Computed values

When Egyptian blue (CaCuSi$_4$O$_{10}$) (300 K) is calculated with DFT (r2SCAN), the lattice thermal conductivity is 2.3 W/(m K), the isotopically pure lattice thermal conductivity is 2.3 W/(m K), the lattice thermal conductivity in 100 nm grains is 2.1 W/(m K), the lattice thermal diffusivity is 1.1 mm²/s and the heat capacity weighted anharmonic linewidth percent of frequency is 2.8.

When Ag2Te2S (space group C2/m) is calculated with r2SCAN+rVV10, the colour CIELAB (b*) is -4.

We ran r2SCAN + spin-orbit coupling on intermetallic ScZrFeIr (space group F$\bar{4}$3m) and found that its magnetic anisotropy constant is -12.0 MJ/m³ and its magnetic anisotropy energy is -5.0 meV per magnetic atom.

We ran HSE06 + spin-orbit coupling on p-type transport in half-Heusler VCoSn and found that its Seebeck coefficient at 900 K (doping 1e+18 per cm³) is 699 μV/K, its Seebeck coefficient at 900 K (doping 1e+19 per cm³) is 701 μV/K, its Seebeck coefficient at 900 K (doping 1e+20 per cm³) is 506 μV/K and its Seebeck coefficient at 900 K (doping 1e+21 per cm³) is 310 μV/K.

When the Si/amorphous AlO$_{1.09}$N$_{0.27}$ interface is calculated with DFT (r2SCAN) (remark: a learned potential made the glass; this method failed its lab check), the insulator density is 2.942 g/cm³ and the insulator's optical permittivity is 2.980.

We ran HSE06 + spin-orbit coupling on BaCuScSe$_3$ (barium copper scandium selenide) (space group Cmcm) and found that its undoped Seebeck coefficient (a, 600 K) is -160 μV/K, its undoped Seebeck coefficient (b, 600 K) is -286 μV/K and its undoped Seebeck coefficient (c, 600 K) is 355 μV/K.

When NbWNi14 (space group P4/mmm) is calculated with r2SCAN + spin-orbit coupling, the orbital moments (spins along c, W) is 0.004 μB and the orbital moments (spins along a, W) is 0.001 μB.

When La2RhPt (space group Amm2) is calculated with DFT (r2SCAN), the field gradient Vzz (Pt) is 18.0 ×10²¹ V/m² and the field gradient's asymmetry (Pt) is 0.27.

We ran DFT (r2SCAN) on intermetallic Fe$_2$Ir (space group C2/m) and found that its field gradient Vzz (Ir) is 1.78 ×10²¹ V/m², its field gradient's asymmetry (Ir) is 0.74, its quadrupole coupling size (Ir) is 35.1 MHz and its highest NQR line (Ir) is 19.1 MHz.

When intermetallic SrMg$_2$Pt$_2$ (space group I4/mmm) is calculated with DFT (r2SCAN), the field gradient Vzz (Pt) is -19.8 ×10²¹ V/m² and the field gradient's asymmetry (Pt) is 0.00.

When K3NpZr2Te6 (space group P-1) is calculated with r2SCAN+rVV10, the energy above hull is 24 meV/atom.

We ran DFT (r2SCAN) on Cu2CdSnSe2S2 (space group C2) and found that its rms displacement at 298 K (Cu, a) is 0.140 Å, its rms displacement at 298 K (Cu, b) is 0.137 Å, its rms displacement at 298 K (Cu, c) is 0.137 Å, its rms displacement at 298 K (Cd, a) is 0.130 Å, its rms displacement at 298 K (Cd, b) is 0.125 Å and its rms displacement at 298 K (Cd, c) is 0.125 Å.

We ran r2SCAN+rVV10 on CaCuCrTe$_3$ (calcium copper chromium telluride) (space group P2$_1$/m) and found that its Neel temperature is 83 K.

We ran r2SCAN + spin-orbit coupling on FeNi$_3$B$_2$ (iron nickel boride) (space group Fmm2) and found that its orbital moments (spins along b, Fe) is 0.040 μB and its orbital moments (spins along c, Fe) is 0.035 μB.

We ran DFT (r2SCAN) on Ca3AuSi3 (space group C2/m) and found that its field gradient Vzz (Au) is 45.9 ×10²¹ V/m², its field gradient's asymmetry (Au) is 0.01, its quadrupole coupling size (Au) is 608 MHz and its highest NQR line (Au) is 304 MHz.

We ran DFT (r2SCAN) on Sr2PtAu2 (space group C2/m) and found that its field gradient Vzz (Pt) is 19.7 ×10²¹ V/m² and its field gradient's asymmetry (Pt) is 0.24.

When Mn$_2$RhSi (manganese rhodium silicide) (space group I$\bar{4}$m2) is calculated with r2SCAN + spin-orbit coupling, the magnetic anisotropy constant is 0.073 MJ/m³ and the magnetic anisotropy energy is 0.012 meV per magnetic atom.

When Pm-3m LaSn3(110) on Im-3 IrSb3(110) is calculated with r2SCAN+rVV10 with HSE06 band edges (remark: this method failed a lab check: a barrier's change between two metals on one substrate), the electron barrier is 0.80 eV and the hole barrier is -0.10 eV.

When Si on V's site in alpha-Zn2V2O7 (space group C2/c) (in the growth that favours it most) is calculated with r2SCAN with HSE06 band edges, the formation energy with Fermi level in mid gap is 1.30 eV.

We ran DFT (r2SCAN) on Y12Co6Zn (space group Im-3) and found that its Curie temperature is 176 K.

When Co3Ni (space group P21/m) is calculated with r2SCAN + spin-orbit coupling, the orbital moments (spins along b, Ni) is 0.040 μB.

We ran DFT (r2SCAN) on GeO2 (space group I-4m2) (at 600 K) and found that its lattice thermal conductivity is 4.5 W/(m K), its isotopically pure lattice thermal conductivity is 4.5 W/(m K), its lattice thermal conductivity in 100 nm grains is 3.7 W/(m K), its lattice thermal diffusivity is 2.1 mm²/s and its heat capacity weighted anharmonic linewidth percent of frequency is 3.1.

When K on Y's site in cubic Y2O3 (space group Ia-3) (site 8a at 0 0 0, in the growth that favours it most) is calculated with r2SCAN with HSE06 band edges (remark: further charges may be stable), the formation energy with Fermi level in mid gap is 0.74 eV.

We ran r2SCAN with HSE06 band edges on Zr on the Bi site in AgBiF$_4$ (silver bismuth fluoride) (space group P4/mmm) (at the defect's most favorable μ limit) (remark: further charges may be stable) and found that its formation energy with Fermi level at valence band top (charge +1) is -0.88 eV.